Computed values

Formula  Symmetry  Theory  Remark  Mixing energy relative to NbAu5 and VAu5 in the Cmmm structure [meV atom⁻¹]  VRH Poisson's ratio  Polycrystalline P-wave velocity [km/s]  Transverse sound velocity v_t of the polycrystalline aggregate [km/s]  Debye temperature from elastic wave velocities [K]
NbVAu10  C2/m  PBEsol  not the ground state  -1.389  0.404  3.555  1.427  187.5